Calculated properties

Q: What does LAK with a full core hole on r2SCAN geometries give for an O atom (neighbours Ga at 1.83 Å (which has 4 O), In at 2.07 Å (6 O), In at 2.13 Å (6 O)) in InGaZnO4 in the amorphous phase (defect-free, quenched sample 8, rearranged to a lower-energy structure, broadened by 1 eV, energy axis aligned to the experimental ZnO peak) (remark: not checked against measurements; a learned potential made the glass)?
A: The X-ray absorption cross-section σ at O K-edge peak 1 of 3 is 0.73 Mb, the O K-edge XANES peak height (absolute cross section, 2nd of 3 peaks) is 0.78 Mb and the O K-edge XANES peak cross-section (peak 3 of 3) is 0.88 Mb.